{"compound": "Ga2PAs", "space_group": "Cm", "method": "PET-MAD-S 1.6 (machine-learned potential)", "volume [Å³/atom]": 21.5}
{"compound": "ZrTaN2", "space_group": "P-3m1", "method": "PET-OMat-S (machine-learned potential)", "elastic constant C44 [GPa]": 149.3, "Poisson's ratio (Hill average)": 0.282, "longitudinal speed of sound in a polycrystal [km/s]": 6.418, "transverse speed of sound in a polycrystal [km/s]": 3.535, "elastic Debye temperature [K]": 515.7}
{"compound": "NaBiTeSe", "space_group": "P3m1", "system": "P3m1 atomic arrangement with 17% mixed pairs", "method": "DFT (LDA)", "calculated band gap [eV]": 0.61}
{"compound": "TaNbN2", "space_group": "P4/mmm", "method": "DFT (PBEsol)", "formation energy [eV/atom]": -1.13}